Computed values

Ag<sub>2</sub>HgSiTe<sub>2</sub>Se<sub>2</sub> [No. 5], element: Ag / the filling of voids (r2SCAN) / Ag atoms taken up per formula unit 2